| formula | symmetry | functional | result |
|---|---|---|---|
| C5H3N3O2 | P21/c | r2SCAN + SOC | spin-orbit-induced spin splitting in the valence band 0.00 meV; coefficient α of the SOC-induced valence-band spin splitting 0.00 eV Å; conduction-band spin splitting 0.00 meV; SOC-induced spin-splitting parameter α (conduction band) 0.00 eV Å |
| C12H13N3O4 | Cc | r2SCAN + SOC | spin-orbit-induced spin splitting in the valence band 0.00 meV; conduction-band spin splitting 0.00 meV |
| cesium potassium aluminum antimonide Cs6K3AlSb4 | P6_3/mmc, #194 | r2SCAN + SOC | spin-orbit-induced spin splitting in the valence band 0.00 meV; coefficient α of the SOC-induced valence-band spin splitting 0.00 eV Å; conduction-band spin splitting 0.00 meV; SOC-induced spin-splitting parameter α (conduction band) 0.00 eV Å |
| rubidium strontium mercury fluoride Rb3SrHg2F9 | P-3m1, #164 | r2SCAN + SOC | spin-orbit-induced spin splitting in the valence band 0.00 meV; coefficient α of the SOC-induced valence-band spin splitting 0.00 eV Å; conduction-band spin splitting 0.00 meV; SOC-induced spin-splitting parameter α (conduction band) 0.00 eV Å |